First-principles data

CoMo<sub>2</sub>Ni (P3m1, trigonal)
functional: DFT-r2SCAN
formation energy: 0.30 eV per atom

Co<sub>2</sub>Fe<sub>2</sub>Mn (Imm2, orthorhombic)
functional: DFT-PBEsol
remark: doubtful
formation energy: 0.04 eV per atom

AgCuPtSn (F-43m)
functional: DFT-PBEsol
remark: doubtful: it includes the strain energy of another functional's geometry
formation energy: -0.12 eV per atom

C<sub>5</sub>Hf<sub>8</sub> (R-3m, rhombohedral)
functional: DFT-PBE
formation energy: -0.83 eV per atom

Ti2IrPtSi4 (Pm)
functional: DFT-PBEsol
formation energy: -0.59 eV per atom

WMo3S8 (Pm)
functional: PBE+D3(BJ)
formation energy: -0.82 eV per atom

GeMgO<sub>2</sub> (P4/nmm, tetragonal)
functional: WC
remark: doubtful: it includes the strain energy of another functional's geometry
formation energy: -1.66 eV per atom

BaS<sub>3</sub>Ti (P6<sub>3</sub>/mmc, hexagonal)
functional: DFT-PBEsol
formation energy: -1.74 eV per atom

Ba<sub>3</sub>O<sub>9</sub>SnTi<sub>2</sub> (Pmm2, orthorhombic)
functional: vdW-DF-C09
remark: doubtful: it includes the strain energy of another functional's geometry
formation energy: -3.26 eV per atom

SrNbO3 (P4/mbm)
functional: DFT (LDA)
formation energy: -3.29 eV per atom

ordered GaTe<sub>0.5</sub>Se<sub>0.5</sub> (P3m1, trigonal), P3m1 order with 33% unlike pairs
functional: PBEsol+D3(BJ)
remark: doubtful: it includes the strain energy of another functional's geometry
formation energy: -0.37 eV per atom

Al<sub>2</sub>CuGeTe<sub>5</sub> (P3m1, trigonal)
functional: rev-vdW-DF2
formation energy: -0.21 eV per atom

Si6GeSn5 (Cm)
functional: PET-OMat-S (machine-learned potential)
formation energy: 0.20 eV per atom

CuO<sub>2</sub> (Cmcm, orthorhombic)
functional: SevenNet-l3i5 (machine-learned potential)
remark: doubtful: it includes the strain energy of another functional's geometry
formation energy: -0.02 eV per atom

ErTaO4 (erbium orthotantalate) (No. 119)
functional: DFT-PBEsol
formation energy: -3.14 eV per atom

Zr2Co12AlSn11 (P-6m2)
functional: DFT-PBE
formation energy: -0.13 eV per atom

CoFePt (Imm2, orthorhombic)
functional: DFT-PBE
formation energy: -0.08 eV per atom

Nb<sub>3</sub>O<sub>9</sub>Pb<sub>2</sub>Sn (P-3m1, trigonal)
functional: SevenNet-0 (machine-learned potential)
formation energy: -1.92 eV per atom

C<sub>3</sub>HfMoTa (P-3m1, trigonal), P-3m1 order with 0% unlike pairs
functional: MACE-MPA-0 (machine-learned potential)
formation energy: -0.51 eV per atom

Cs<sub>2</sub>O<sub>6</sub>SSeZn (R-3m, rhombohedral), R-3m order with 100% unlike pairs
functional: MACE-MPA-0 (machine-learned potential)
formation energy: -1.53 eV per atom

kesterite Ag<sub>2</sub>GeS<sub>4</sub>Zn
functional: DFT-PBEsol
formation energy: -0.40 eV per atom
measured: Ag2GeS4Zn (phase not stated): formation enthalpy = -449.2 kJ/mol (298.15 K, from equilibrium with GeS, GeS2 and ZnS, extrapolated from about 500 K, EMF of galvanic cells)

Ge4SSe2Te (C2/m)
functional: DFT-PBEsol
formation energy: -0.20 eV per atom

Hf8Al4CN3 (P-3m1)
functional: WC
remark: doubtful: it includes the strain energy of another functional's geometry
formation energy: -1.17 eV per atom

K2TaSbO6 (P4/mmm)
functional: DFT-PBE
formation energy: -2.09 eV per atom